1. TaRe2 (I4/mmm, #139), (110) slab, 4.5 Å film: PBE average DOS within approximately ±0.2 eV of the Fermi level 0.807 states/eV per atom
2. Ni2GeSi (Pmm2, #25): PBEsol average DOS within approximately ±0.2 eV of the Fermi level 0.308 states/eV per atom, mean Fermi velocity ⟨vF⟩ 5.836 10⁵ m/s
3. PtSeTe (P3m1): optB88-vdW average DOS within approximately ±0.2 eV of the Fermi level 0.313 states/eV per atom
4. hcp Au, (0001) slab, 12.0 Å film: PBE average DOS within approximately ±0.2 eV of the Fermi level 0.321 states/eV per atom
5. Ti3CN2 (P-3m1, #164), (10-10) slab, 5.2 Å film: PBEsol average DOS within approximately ±0.2 eV of the Fermi level 0.504 states/eV per atom
6. TiSe, (100) film, about 10 Å thick, with B for the outermost Se: vdW-DF2 average DOS within approximately ±0.2 eV of the Fermi level 0.727 states/eV per atom, spin polarization around the Fermi energy -17.69 %, highest spin magnetic moment among all atomic sites 0.477 μB
7. FeCoSeTe (Pmm2), sheet, 2 layers: rev-vdW-DF2 (remark: doubtful) average DOS within approximately ±0.2 eV of the Fermi level 0.543 states/eV per atom
8. mitrofanovite Pt3Te4 (R-3m, #166), (10-11) slab, 10.4 Å film: PBE average DOS within approximately ±0.2 eV of the Fermi level 0.525 states/eV per atom
9. Ag (R-3m), (0001) surface, 14.6 Å film: rev-vdW-DF2 average DOS within approximately ±0.2 eV of the Fermi level 0.297 states/eV per atom
10. MoReSe4 (Cm, #8): LDA average DOS within approximately ±0.2 eV of the Fermi level 0.410 states/eV per atom
11. Pr2O3 (P-3m1, #164), (0001) slab, 5.9 Å film: PBEsol average DOS within approximately ±0.2 eV of the Fermi level 2.259 states/eV per atom, spin polarization around the Fermi energy 100 %, highest spin magnetic moment among all atomic sites 1.882 μB
12. α-Th, (110) slab, 8.8 Å film: WC average DOS within approximately ±0.2 eV of the Fermi level 1.584 states/eV per atom
13. HfSn2, (0001) film, about 13 Å thick, with Ga for the outermost Sn: PBE average DOS within approximately ±0.2 eV of the Fermi level 0.556 states/eV per atom
14. IrPtGeSi (Pmc21, #26), (010) slab, 6.1 Å film: PBEsol average DOS within approximately ±0.2 eV of the Fermi level 0.311 states/eV per atom
15. Fe2O3 (R-3c), (10-11) surface, 5.8 Å film: r2SCAN average DOS within approximately ±0.2 eV of the Fermi level 0.362 states/eV per atom, spin polarization around the Fermi energy 24.52 %, highest spin magnetic moment among all atomic sites 3.194 μB
16. SrNi2Ge2 (I4/mmm, #139), (100) slab, 6.2 Å film: PBEsol average DOS within approximately ±0.2 eV of the Fermi level 0.553 states/eV per atom